{"compound": "amorphous Ga-Zn oxide (Ga:Zn = 2:1)", "system": "O atom (bonded to 3 Ga and 1 Zn at 1.85 to 2.29 Å), defect-free, quenched sample 3", "method": "r2SCAN with semicore states", "remark": "such values missed their lab check; a learned potential made the glass", "¹⁷O NMR quadrupolar coupling parameter C_Q [MHz]": 2.31}
{"compound": "CCHCHC adsorbed on Ir(111) with an N precoverage of 3.9 nm⁻²", "system": "slab area 1.03 × 10⁻¹⁴ cm² per cell", "method": "rev-vdW-DF2", "remark": "this method missed its lab check on clean surfaces", "formation energy (reference species: CH4(g), H2(g)) [eV]": 4.69, "coverage-induced change in adsorption energy from the clean surface (positive if weaker) [eV]": 0.92}
{"compound": "reaction Ni(CO)* → Ni* + CO* on Ni/Si-terminated NiSi(010) (axes b < a < c)", "method": "rev-vdW-DF2", "remark": "this method missed its lab check; the surface itself rearranges; no saddle was found on the path", "energy of the highest point on the proposed path relative to the adsorbed reactant [eV]": 0.49}
{"compound": "an extra Mn atom in organosilicate glass (SiCOH) with two methyl groups to three Si", "system": "charge 0, mean over cells' lowest sites", "method": "r2SCAN+rVV10 on r2SCAN geometries", "remark": "not checked against measurements; the glass is a bond-switching model", "formation energy in the Mn-rich limit (bulk Mn reference) [eV]": 2.18, "dissolution energy with respect to a free Mn atom [eV]": -1.28}
{"compound": "bixbyite yttrium sesquioxide", "system": "v(Y)-v(O) complex, charge 0, spin 1/2, on the Y site with 6 O at a mean 2.28 Å, about C1 symmetry, nucleus: Y with 6 O at 2.12 to 2.39 Å, 2.39 Å from the atom with the most spin", "method": "PBEsol on HSE06 geometries", "remark": "this charge is never the stable one", "integrated spin magnetization in the atom's Voronoi volume [electrons]": -0.008}
{"compound": "HfCl3(PH3) + Cl⁺ + 2e⁻ channel in the electron ionization of gas-phase HfCl4(PH3)", "method": "CCSD(T)//ωB97X-D3(BJ)", "remark": "not checked against measurements", "minimum energy thermochemically required for the reaction at 0 K [eV]": 17.99}
{"compound": "bare NiAl(110)", "system": "ordered monolayer of the phosphonic acid C12H27O3P (R-PO(OH)2 → RPO3* + H2, R = dodecyl), 3.46 molecules per nm², 2 per cell", "method": "rev-vdW-DF2", "remark": "this kind of calculation missed its lab check; such tilts were far too large; the molecules pull a cation off the surface, and may etch it", "average inclination of the tails to the substrate normal [degrees]": 54.5}
{"compound": "RuO2/o-Hf0.5Zr0.5O2/RuO2 stack in short circuit ((001)-oriented Pca2_1 film, O-terminated (100) electrodes)", "system": "8 cation planes thick, ordered alloy, rutile RuO2 strained to fit the film, abrupt single-domain model, polarization counted from cubic fluorite, with 1/2 O removed and 1/2 F added for each outermost cation at its top interface, polarized away from the top interface, at the interface that the polarization points away from", "method": "r2SCAN+rVV10", "remark": "not checked against measurements; the film reconstructed here", "density of atomic contacts across the interface between film-side Zr and electrode-side Ru [per nm²]": 6.3, "shortest Zr(film)–Ru(electrode) distance [angstrom]": 2.92, "mean interfacial bond length between film Zr and electrode Ru [angstrom]": 3.31, "density of atomic contacts across the interface between film-side Hf and electrode-side Ru [per nm²]": 6.3, "shortest Hf(film)–Ru(electrode) distance [angstrom]": 3.05, "mean interfacial bond length between film Hf and electrode Ru [angstrom]": 3.27}